Task: estimate the r²SCAN result for TaCo$_3$B$_2$ [P6/mmm].
Answer: density ρ 10.88 g/cm³, avg. NN distance r$_{NN}$ 2.137 Å, a-axis lattice constant 4.773 Å, length of lattice vector c 2.936 Å and average distance from the Ta site to its 20 nearest neighbors 2.801 Å

Task: estimate the r²SCAN result for Pt$_5$Zn$_3$ [Cmmm] (ε = +2% along [001], all other strain components zero).
Answer: DOS near E$_F$ (about ±0.2 eV) 0.503 states/eV per atom, E$_{strain}$ 4.751 meV/atom and stress along the uniaxial loading direction (positive for tension) 5.210 GPa

Task: estimate the r²SCANh result for C$_4$H$_{16}$Cl$_6$N$_2$Pt [Immm] (under 4 GPa).
Answer: theoretical smallest direct gap 3.174 eV

Task: estimate the PET-OMat-S (machine-learned potential) result for AlMo$_2$Mn [F-43m] (remark: not the ground state).
Answer: atomic volume 14.6 A^3/atom

Task: estimate the HSE06 result for BaFe2P4O14 [C2/c] (remark: not the ground state).
Answer: magnetic moment per atom 0.48 μB/atom

Task: estimate the r²SCAN result for Co2Ge3Si [Aem2].
Answer: DOS near E$_F$ (about ±0.4 eV) 0.356 states/eV per atom

Q: What does mBJ give for BaPbMnO$_4$ [I4mm] (remark: doubtful)?
A: The average electron effective mass is 0.47 m_e.

Q: What does PBEsol give for HP3-silicon disulfide (shear strain of +2.4% between the [110] and [001] directions)?
A: The E$_{strain}$ is 1.255 meV/atom and the tangential stress is 0.773 GPa.